{"compound": "TiSn3O5", "space_group": "Pmc21", "method": "r²SCAN", "modulus of rigidity [GPa]": 34, "elastic modulus (E) [GPa]": 80}